{"formula": "2H-molybdenum ditelluride", "sg": "P6_3/mmc", "case": "bismuth dopant on a molybdenum site (Bi_Mo)", "xc": "r2SCAN+rVV10", "remark": "this charge state isn't settled", "distance between Bi and its nearest neighbor Te in the +1 charge state [Å]": 2.92, "Bi dopant offset from the lattice site at q = +1 [Å]": 0.16, "distance between Bi and its nearest neighbor Te in the 0 charge state [Å]": 2.94, "Bi dopant offset from the lattice site at q = 0 [Å]": 0.09, "distance between Bi and its nearest neighbor Te in the -1 charge state [Å]": 2.92, "Bi dopant offset from the lattice site at q = -1 [Å]": 0.30}